When the Zn-Al pair (Zn_Sn–Al_Sn) in rutile tin(IV) oxide [P42/mnm] (charge -2, spin 1/2, about Cs symmetry, nucleus: Sn with 6 O at 1.99 to 2.12 Å, 3.67 Å from the atom with the most spin) is calculated with DD-PBE0 on HSE06 geometries (remark: the isotropic part lacks core polarization), the isotropic ¹¹⁹Sn hyperfine coupling a is 11.9 MHz and the axial ¹¹⁹Sn hyperfine coupling b (A∥ = a + 2b) is -0.46 MHz.